{"compound": "rhombohedral K2SnTeO6", "space_group": "#146", "system": "(0001)-oriented surface", "method": "r²SCAN", "surface energy γ [J/m^2]": 0.3}
{"compound": "cubic ScHfPd6", "space_group": "#225", "system": "(100)-oriented surface", "method": "r²SCAN", "surface energy γ [J/m^2]": 2.0}
{"compound": "Hf3V4N8", "space_group": "P63/mmc", "system": "(10-11) surface", "method": "r²SCAN", "surface energy γ [J/m^2]": 2.2}
{"compound": "orthorhombic LiCaPbInSe4", "space_group": "#74", "system": "(110)-oriented surface", "method": "r²SCAN", "surface energy γ [J/m^2]": 0.3}
{"compound": "tetragonal TaNiPt2", "space_group": "#139", "system": "(213)-oriented surface, spin polarization neglected", "method": "r²SCAN", "surface energy γ [J/m^2]": 2.6}
{"compound": "hexagonal Sc2MoC2N", "space_group": "#194", "system": "(10-13)-oriented surface", "method": "r²SCAN", "surface energy γ [J/m^2]": 2.0}
{"compound": "Ti8C5", "space_group": "R-3m", "system": "(0001) surface", "method": "r²SCAN", "surface energy γ [J/m^2]": 2.6}
{"compound": "monoclinic HfZrO", "space_group": "#14", "system": "(30-2)-oriented surface", "method": "r²SCAN", "surface energy γ [J/m^2]": 2.0}
{"compound": "Ga2Se3", "space_group": "C2/m", "system": "(10-1) surface", "method": "r²SCAN", "remark": "perhaps lowered by a distortion", "surface energy γ [J/m^2]": 0.1}
{"compound": "tetragonal HgGa2SiP4", "space_group": "#82", "system": "(102)-oriented surface", "method": "r²SCAN", "surface energy γ [J/m^2]": 0.8}
{"compound": "hexagonal MgHf3N4", "space_group": "#194", "system": "(10-11)-oriented surface", "method": "r²SCAN", "surface energy γ [J/m^2]": 2.1}
{"compound": "orthorhombic gallium(III) antimonide", "space_group": "#55", "system": "(100)-oriented surface", "method": "r2SCAN+rVV10", "surface energy γ [J/m^2]": 0.5}
{"compound": "monoclinic K2SnSi3O9·H2O", "space_group": "#14", "system": "(011)-oriented surface", "method": "r²SCAN", "surface energy γ [J/m^2]": 0.9}
{"compound": "LiGe", "space_group": "P2/m", "system": "(110) surface", "method": "r²SCAN", "surface energy γ [J/m^2]": 0.6}
{"compound": "orthorhombic La3AlTe6", "space_group": "#36", "system": "(110)-oriented surface", "method": "r²SCAN", "surface energy γ [J/m^2]": 0.4}
{"compound": "monoclinic RuAsSe", "space_group": "#4", "system": "(100)-oriented surface", "method": "r2SCAN+rVV10", "surface energy γ [J/m^2]": 1.2}